Calculated properties

compound  symmetry  system  functional  result  measured
Li2BiNbO6  R-3  -  WC  calculated band gap 1.1 eV  -
wurtzite GaN  P63mc  +1.5% biaxial strain in the (0001) plane, other dimensions held  GW (G₀W₀@PBE)  calculated minimum direct band gap 2.539 eV  unstrained GaN (P63mc): band gap = 3.39 eV (300 K)
Cd2SSe  P-4m2, no. 115  -  PBEsol  hole eff. mass (directional harmonic avg.) 0.194 m0  -
GaAl2AsSb2  P3m1  +1% biaxial strain in the (11-20) plane  PBE  unit-cell edge length a 4.314 Å; lattice constant c 10.60 Å; crystal density 4.330 g/cm³; ⟨dNN⟩ 2.597 Å; minimum first-shell coordination distance d_min of Ga 2.658 Å; distance from Ga to its farthest first-shell neighbor 2.697 Å  -
Al4AsP2Sb  P-42m, no. 111  under uniaxial strain of -3.6% in the [110] direction  LDA  atomic volume 22 Å^3/atom  -
Pd2Si4TiZr  Pm, no. 6  -  PBEsol  formation energy -0.6 eV per atom  -
GeO8Sn3  Cmmm, no. 65  under uniaxial strain of -1% in the [001] direction  PBE  atomic volume 12 Å^3/atom  -
CaCu5  P6/mmm, no. 191  +1% equibiaxial strain in (11-20)  PET-OMat-S (machine-learned potential)  energy relative to the unstrained structure 1.369 meV atom⁻¹; mean biaxial stress (tension positive) 1.442 GPa  -